Within HISS, a substitutional silver impurity at the cadmium site in a sheet of CdI₂ (1-in-16 replacement) is found to have an electron affinity χ of 6.51 eV.

A neutral lithium monovacancy in GaLiI₄ (I4̄, tetragonal) (supercell of 48 atoms) was studied in HSE06, where its computed widest gap in the density of states around E_F equals 3.341 eV, its net spin magnetic moment per cell equals 1 Bohr magnetons and its maximum atom-resolved spin moment equals 0.114 Bohr magnetons.

Within r2SCAN, rhombohedral BiBaO₃(101̄0) surface (slab thickness = 7.1 Å) is found to have an electron affinity χ of 3.89 eV.

Within PBEsol, Nb₉SeS₈ (R3m, rhombohedral) (dopants close together) is found to have an average DOS within approximately ±0.4 eV of the Fermi level of 0.589 states/eV per atom and a defect–defect interaction energy (negative if attractive) of -0.106 eV.

A neutral titanium-on-silicon antisite in CoTiSi (P4/nmm, tetragonal) (24-atom cell, μ_i = μ_i(pure element)) was studied in HSE06 (remark: doubtful: it includes the strain energy of another functional's geometry), where its E_f equals 3.17 eV.

The (101) surface of CaTaIr (P4/nmm) (11.2 Å film) was studied in r2SCAN, where its work function φ equals 3.76 eV.

Within LDA, a sheet of SnZnSSe (R3m) (2 layers) is found to have a hole effective mass (harmonic mean over directions) of 1.750 m_e.

Within N12, a neutral iridium monovacancy in CuIr₂Ta (I4/mmm, tetragonal) (32-atom cell, μ_i = μ_i(pure element)) (remark: doubtful: it includes the strain energy of another functional's geometry) is found to have an E_f of 2.97 eV.

The (110) surface of TiNb (I4/mmm) (8.2 Å film) was studied in PET-OMAD-S (machine-learned potential), where its surface energy σ equals 1.98 J/m².

Within r2SCAN, a substitutional zinc impurity at the iron site (site 4 of 4) in Ni₇Co₅Fe₄ (P2/m, monoclinic) (1-in-8 replacement) is found to have a substitution energy E_sub of 0.36 eV.

Within mBEEF, ZrCuF₆(001) surface (C2/m, monoclinic) (slab thickness = 12.4 Å) is found to have a magnetic moment of 0.12 Bohr magnetons per atom.

Within BEEF-vdW, HfB(100) surface (Cmcm, orthorhombic) (slab thickness = 10.5 Å) (remark: doubtful: it includes the strain energy of another functional's geometry) is found to have a surface energy σ of 3.01 J/m².